Computed values

TASK run on O_i point defect near the interface of a-SiO2 on a-InGaZnO4, 1.8 Å into the amorphous SiO2 from interface 1, bonded to 2 Si at charge +2, bonded to 2 Si at charge -2 (remark: one site in one model; a metastable level in HSE06; the same calculation in HSE06 missed its lab check) finished: transition level above valence band of amorphous InGaZnO4 (0/-1) = 1.17 eV, transition level above valence band of amorphous InGaZnO4 (-1/-2) = 1.24 eV
HISS run on Sn_Ga + F near the interface of amorphous Al2O3 on amorphous InGaZnO4, 0.6 Å into the amorphous InGaZnO4 from interface 1 (remark: one site in one model; the glass itself may hold the carrier; the passivant doesn't stay bonded at the defect; includes a wider rearrangement of the stack; involves a charge at which the stack's own anions bond to each other; its depth differs with its charge; the same calculation in HSE06 missed its lab check) finished: transition level above valence band of amorphous InGaZnO4 (+2/0) = 0.78 eV